Simulation summary

Formula, Space group, System, Method, Remark, Result
Au₅Sr, P6/mmm, -, SCAN+rVV10, doubtful, electronic density of states near the Fermi level (within about 0.2 eV) 0.403 states/eV per atom
Sn₄Ti₅Hf, P4/m, under biaxial strain of +1.5% in the (001) plane, LDA, -, electronic density of states near the Fermi level (within about 0.2 eV) 0.993 states/eV per atom
Zn₆CoIr, Pmm2, -, optPBE-vdW, -, electronic density of states near the Fermi level (within about 0.2 eV) 0.480 states/eV per atom
Sc2FeCo3, R-3m, -1.6% biaxial strain in the (0001) plane, PBEsol+SOC, -, electronic density of states near the Fermi level (within about 0.2 eV) 1.156 states/eV per atom; largest local magnetic moment (spin contribution) 1.666 Bohr magnetons; magnitude of the largest atomic orbital magnetic moment 0.044 Bohr magnetons
Cr₂LaSiGeC, P4mm, -, r²SCAN, -, electronic density of states near the Fermi level (within about 0.2 eV) 0.425 states/eV per atom; electron spin polarization in an energy window around EF 3.45 %; VRH shear modulus G 95.75 GPa; modulus of elasticity (Hill average) 231.4 GPa; second-order elastic constant C11 265.9 GPa; second-order elastic constant C12 99.66 GPa
YTe, P6₃/mmc, using the ScTe cell parameters, mTASK, doubtful, electronic density of states near the Fermi level (within about 0.2 eV) 0.322 states/eV per atom
Au₂Ni₇, P6̄2m, -, PBEsol, -, electronic density of states near the Fermi level (within about 0.2 eV) 1.900 states/eV per atom; electron spin polarization in an energy window around EF -80.47 %; VRH shear modulus G 26.03 GPa; modulus of elasticity (Hill average) 74.78 GPa; second-order elastic constant C11 244.2 GPa; second-order elastic constant C12 218.7 GPa
Sc₃Sb₂Se, Immm, -, PBEsol, -, electronic density of states near the Fermi level (within about 0.2 eV) 0.374 states/eV per atom; VRH shear modulus G 43.84 GPa; modulus of elasticity (Hill average) 110.5 GPa; polycrystalline Poisson's ratio ν (Hill average) 0.260; aggregate compressional wave velocity VP 4.937 km s⁻¹; vt (polycrystal) 2.813 km s⁻¹
Bi₂AsSeCl, I4̄m2, under 0.5 GPa, TPSS, -, electronic density of states near the Fermi level (within about 0.2 eV) 0.096 states/eV per atom
CoCu3Ni3, Imm2, -, HISS, -, electronic density of states near the Fermi level (within about 0.2 eV) 0.250 states/eV per atom; electron spin polarization in an energy window around EF -26.44 %; largest local magnetic moment (spin contribution) 2.314 Bohr magnetons
tetragonal YC₂, I4/mmm, "ε_[110] = -1%, uniaxial", PBEsol, -, "electronic density of states near the Fermi level (within about 0.2 eV) 0.247 states/eV per atom; average Fermi velocity 9.522 10⁵ m/s; E_strained − E_unstrained 1.288 meV atom⁻¹; σ (uniaxial, tension positive) -2.377 GPa"
Ta4RhSn, I422, -, PBEsol, -, electronic density of states near the Fermi level (within about 0.2 eV) 0.849 states/eV per atom; second-order elastic constant C11 266.0 GPa; second-order elastic constant C12 211.8 GPa; second-order elastic constant C13 152.0 GPa; second-order elastic constant C33 332.1 GPa; second-order elastic constant C44 -17.97 GPa
CuGd₂O₄, I4/mmm, -, PBEsol+SOC, -, electronic density of states near the Fermi level (within about 0.2 eV) 0.113 states/eV per atom; largest local magnetic moment (spin contribution) 6.731 Bohr magnetons; magnitude of the largest atomic orbital magnetic moment 0.018 Bohr magnetons
Sc₅Sb₄Se, I4/m, "ε_[100] = -0.75%, uniaxial", r²SCAN, -, "electronic density of states near the Fermi level (within about 0.2 eV) 0.260 states/eV per atom; E_strained − E_unstrained 0.580 meV atom⁻¹; σ (uniaxial, tension positive) -0.974 GPa"
Au₄HfSc₅, P4/mmm, -, PBEsol, -, electronic density of states near the Fermi level (within about 0.2 eV) 0.847 states/eV per atom; VRH shear modulus G 42.87 GPa; modulus of elasticity (Hill average) 113.2 GPa; second-order elastic constant C11 150.1 GPa; second-order elastic constant C12 81.22 GPa; second-order elastic constant C13 86.71 GPa
Pd2Pt2Cu, Cmcm, -, PBEsol, -, electronic density of states near the Fermi level (within about 0.2 eV) 1.524 states/eV per atom; VRH shear modulus G 63.96 GPa; modulus of elasticity (Hill average) 175.7 GPa; polycrystalline Poisson's ratio ν (Hill average) 0.373; aggregate compressional wave velocity VP 4.485 km s⁻¹; vt (polycrystal) 2.018 km s⁻¹
Sn₂GaNiO₆, R3, -, TM, -, electronic density of states near the Fermi level (within about 0.2 eV) 0.296 states/eV per atom; electron spin polarization in an energy window around EF -75.28 %; largest local magnetic moment (spin contribution) 1.436 Bohr magnetons
ReMoS₄, -, "two-dimensional (2D) nanosheet, biaxial in-plane strain ε = +3%", LDA, -, electronic density of states near the Fermi level (within about 0.2 eV) 0.426 states/eV per atom
Cu3AsTe4, I-42m, +1.5% shear strain between [110] and [001], r²SCAN, -, electronic density of states near the Fermi level (within about 0.2 eV) 0.324 states/eV per atom; E_strained − E_unstrained 0.555 meV atom⁻¹; shear stress component 0.445 GPa
TiSiP, P4/nmm, "ε = +1.5% along [110], all other strain components zero", PBEsol, -, "electronic density of states near the Fermi level (within about 0.2 eV) 0.362 states/eV per atom; E_strained − E_unstrained 3.338 meV atom⁻¹; σ (uniaxial, tension positive) 5.049 GPa"
Ni₄VHf₃, P4/mmm, -, HSE06, -, electronic density of states near the Fermi level (within about 0.2 eV) 0.499 states/eV per atom; electron spin polarization in an energy window around EF -0.91 %; largest local magnetic moment (spin contribution) 2.052 Bohr magnetons
Sn, R-3m, -, HSE12s, -, electronic density of states near the Fermi level (within about 0.2 eV) 0.512 states/eV per atom; average Fermi velocity 13.40 10⁵ m/s
Mg2LaAs2, P-3m1, +1.5% biaxial strain in the (0001) plane, PBEsol, -, electronic density of states near the Fermi level (within about 0.2 eV) 0.402 states/eV per atom; E_strained − E_unstrained 3.464 meV atom⁻¹; mean in-plane stress (negative in compression) 1.595 GPa
LaGaAsBi, C222₁, under 1 GPa, r²SCAN, -, electronic density of states near the Fermi level (within about 0.2 eV) 0.076 states/eV per atom